DFT results

crystal, space group, case, theory, remark, result
amorphous InGaZnO4 of low density (4.75 g/cm³), -, "Zn atom (neighbours O at 1.91, 1.91 and 2.08 Å; H at 1.68 Å; nearest metal Ga at 3.12 Å; 1.68 Å from the defect) at interstitial H (charge -1; as H on metal; nearest metals Zn at 1.7 Å, In at 1.9 Å, In at 3.4 Å, Zn at 3.5 Å and Ga at 3.5 Å)", r²SCAN, such values missed their lab check; a learned potential made the glass; usually not the lowest form at this charge; includes a lasting rearrangement of the glass, C_Q(⁶⁷Zn) -20.9 MHz; asymmetry ηQ of the quadrupole coupling tensor 0.70
the aqueous cleavage of the Si-N bond of Si(NHSiH3)(NH2)2-NHSiH3 (a cluster model of silicon nitride) by HF2⁻, -, "3 further explicit waters, etchant at 1 mol/L, associative path", r2SCAN-D4/SMD//B3LYP-D4, "this method missed its lab check; in ωB97M-V/SMD it lies below a neighboring minimum, so is no barrier from that side", free energy of the H-transfer transition state TS3 relative to the isolated reactants at 25 °C 23.9 kJ mol⁻¹
α-cristobalite SiO2(101) with 4.9 F per nm², -, "etch step (*O)2SiF2 + HF(g) → (*O)SiF3 + *OH (HF breaking the Si-O back bond; once the site has reacted with 1 HF), 1.63 nm² cell", transition-state theory on HSE06-D3(BJ)//r2SCAN+rVV10 with a ωB97M-V cluster correction, r2SCAN+rVV10 missed its lab check on barriers, log₁₀ of the barrier-crossing rate (s⁻¹ per free site) from the gas phase at 25 °C and 1 Torr -14.2; log₁₀ of the barrier-crossing rate (s⁻¹ per free site) from the gas phase at 250 °C and 1 Torr -7.2; log₁₀ of the barrier-crossing rate (s⁻¹ per free site) from the gas phase at 600 °C and 1 Torr -3.4; log₁₀[k(25 °C)/s⁻¹] for reaction from the adsorbed complex -7.1
a free-standing (10-10) film of 6 cation layers cut from wurtzite (P63mc) ZnO, -, "2×1 cell, with 2 NH3 taken up on each face per 34 Å² cell", LDA on r2SCAN+rVV10 geometries, not checked against measurements, "surface energy γ (mean of both faces, relative to the crystal and free NH3 at 0 K) -0.2 J m⁻²; ΔE vs. bulk WZ (P63mc) + free NH3 at 0 K -26.8 meV per cation; integral adsorption energy per NH3, starting from the uncovered film (negative for exothermic uptake) -1.349 eV"
"Cl-covered Cu(100) at a coverage of 3.9 Cl atoms/nm², starting from the clean surface", -, "reaction Cl(g) → Cl(surface), A = 1.01 nm² per surface cell", rev-vdW-DF2//r2SCAN+rVV10, r2SCAN+rVV10 missed its lab check, mean ΔE_rxn from zero up to this coverage -3.51 eV
"lone Ru adatom at an A step (square microfacet) of Ru(0001), with Al at every third step-edge site", -, -, RPBE, the same calculation in r2SCAN+rVV10 missed its lab check on metal adatoms; the added element's arrangement is assumed, "adsorption energy at the step foot, relative to the free atom (negative = bound) -5.702 eV"
the gas-phase abstraction SiH2I2 + Cl → SiHI2 + HCl, -, -, transition-state theory with Eckart tunneling on PBE0-D3(BJ)//ωB97X-D3(BJ), "a lower saddle may exist; overstated, as the saddle lies below the reactants", log10 of the bimolecular rate constant in cm³/(molecule·s) at 100 °C (high-pressure limit) -10.4; log10 of the bimolecular rate constant in cm³/(molecule·s) at 200 °C (high-pressure limit) -10.6; log10 of the bimolecular rate constant in cm³/(molecule·s) at 300 °C (high-pressure limit) -10.7; log10 of the bimolecular rate constant in cm³/(molecule·s) at 400 °C (high-pressure limit) -10.8
gas-phase reaction BMe2Et → BMeEt + Me, -, -, a collision-limit estimate on r2SCAN-D4//PBE0-D3(BJ), not checked against measurements, upper limit of log10 k∞ (k∞ in s⁻¹) at 200 °C -25.3; upper limit of log10 k∞ (k∞ in s⁻¹) at 300 °C -17.5; upper limit of log10 k∞ (k∞ in s⁻¹) at 400 °C -12.1
bare α-Al2O3(0001), -, "Si atom (bonded to 3 C and Cl) of intact adsorbed SiMe3Cl, coverage 0.73 per nm²", PBEsol ΔSCF on r2SCAN+rVV10 geometries, "its lab check passed, but had no case like this; at best metastable, as a reacted form is lower", "Si 2p3/2 core-level binding energy (CLBE, from the surface's pre-adsorption vacuum level, aligned to one measured peak) 106.97 eV"
unsupported 2-cation-layer (111) slab cleaved from ferroelectric o-ZrO2 (Pca21), -, "polar axis along c, 1×2 cell, 1 O²⁻ moved from the negative to the positive face per 92 Å² cell, face polarity as cut", HSE06 on r2SCAN+rVV10 geometries, "not checked against measurements; the film left that phase as it relaxed, and what it became depends on the search", "surface excess energy per unit area relative to the parent crystal, averaged over both sides 0.975 J m⁻²; ΔE_tot w.r.t. the bulk P21/c phase 759.0 meV per cation; (E − E_bare)/N for N charge pairs placed on the film's surfaces -1.777 eV; vacuum level step across the film (positive-polarization side minus negative-polarization side) 0.04 eV"
H interstitial near the Al2O3/4H-SiC(0001) interface, -, "4.9 Å into the amorphous Al2O3 from interface 1, the Si face, (0001), of 4H-SiC against Al2O3, bonded to 1 O at charge +1, bonded to 2 Al at charge -1", HSE, one site in one model; shallow levels aren't counted; its depth differs with its charge, lowest-formation-energy charge state with the Fermi level at the valence band edge of 4H-SiC 1 e; lowest-formation-energy charge state at the 4H-SiC conduction band minimum -1 e
ZrNiAl, P-62m, r2SCAN structure, PBEsol + Boltzmann transport with a constant mean free path, the same calculation in r2SCAN missed its lab check; so anisotropic that a polycrystal's value can lie far from the mean, nH(295 K) from the magnitude of the mean Hall coefficient 0.367 ×10²² cm⁻³
clean monoclinic HfO2(-111) slab, -, "C atom (bonded to 2 F and 2 C; one of 4 alike) of intact adsorbed octafluorocyclobutane, adsorption density 0.76 nm⁻²", HSE06 ΔSCF on r2SCAN+rVV10 geometries, "its lab check passed, but had no case like this", "C 1s core-level binding energy (CLBE, from the surface's pre-adsorption vacuum level, aligned to one measured peak) 297.04 eV"
F–Si(100)(2×1) with one Si–F bond per dimer atom, -, "Cl atom (bonded to Si of the surface) of reacted BCl3 (split into BCl2F (with F from the slab, with no bond to the surface) and Cl (on Si)), adsorption density 0.85 nm⁻²", PBEsol ΔSCF on r2SCAN+rVV10 geometries, not checked against measurements; other products may be lower, Cl 2p3/2 CLS vs. B-bonded Cl in gas-phase BCl3 -1.77 eV
pristine molybdenum (110) substrate, -, "C atom (bonded to 3 H and C) of intact adsorbed BuSH, adsorption density 0.89 nm⁻²", PBEsol ΔSCF on r2SCAN+rVV10 geometries, "not checked against measurements; at best metastable, as a reacted form is lower; the hole is probably overscreened in this small cell", "core-level C 1s binding-energy shift (relative to C bonded to 3 H and C in gaseous BuSH, after adding the adsorbate-free surface's work function) -0.97 eV"
gas-phase ion-pair formation e⁻ + SnCl2(OEt) → SnCl(OEt)⁺ + Cl⁻ + e⁻, -, -, r2SCAN-D4//ωB97X-D3(BJ), not checked against measurements, 0 K thermochemical threshold energy 7.46 eV
gaseous TaCl2(NH2)⁻, -, "doublet, anion of: amidodichlorotantalum", ωB97M-V//ωB97X-D3(BJ), a ground state's spin is unsure, electronic energy of the quartet relative to the doublet 0.12 eV
amorphous Si3N4 with 4.3 NH2 and 4.3 NH per 100 Å² of surface, -, "reaction N-H* + Hf(NMe2)4 → N-Hf(NMe2)3* + HNMe2 (Hf(NMe2)4 = tetrakis(dimethylamido)hafnium) at a full inhibitor layer of trichloro(propyl)silane (bound by Si(nPr)Cl3 + H* → SiC3H7Cl2* + HCl; 2.6 per nm²), slab cell with a surface area of 1.16 nm²", r2SCAN+rVV10, not checked against measurements; its edge-sharing tetrahedra may be unusually reactive; one patch of a glass that a learned potential made; the separated products may be too high; the slab has a lower form, energy of the separated products relative to the separated reactants 0.08 eV
interstitial Tl solute atom in hydrogenated amorphous silicon carbonitride SiCN:H (39% H), -, "most stable site in each amorphous cell, cell-averaged", r²SCAN, not checked against measurements; the glass is a bond-switching model, charge-state transition level (1+/0) referenced to the VBM 2.34 eV
Ga solute at the Σ9(221)[1-10] STGB in fcc Al, -, A = 0.96 nm² per solute, RPBE, the same calculation in r2SCAN missed its lab check, "lowest segregation energy, referenced to a substitutional site in bulk Al (negative values favour segregation) -0.15 eV"
"aqueous conversion of [Pb(CH2N5)(H2O)4]⁺ (roughly square pyramidal, singlet, ligand bound by 1 ring N) to [Pb(CH2N5)(H2O)3]⁺ (seesaw, singlet, ligand bound by 1 ring N)", -, "balanced by liquid water; ligand, in any protonation state: 5-aminotetrazolate", PBE0-D3(BJ)/SMD//B3LYP-D4 with no outer waters, not checked against measurements, standard free energy change ΔG° at 25 °C 2.0 kJ mol⁻¹
P21/c monoclinic phase of HfO2 with Gd dopants at 6.25% of cation sites and charge-neutralizing O vacancies at 1.56% of sites, -, "Hf30Gd2O63 SQS supercell, one configuration, matched to the polar phase's (001) plane at +1% biaxial strain, own lowest-energy orientation", HSE06 on r2SCAN+rVV10 geometries, not checked against measurements; 4f levels left out, calculated bandgap (counting any defect levels) 5.5 eV